{"compound": "rock-salt PbSe", "space_group": "Fm-3m", "system": "+4.5% uniaxial strain along [001]", "method": "GW (G₀W₀@PBEsol)", "theoretical energy gap [eV]": 0.65, "experiment": "unstrained PbSe (cubic, Fm-3m): band gap = 0.28 eV"}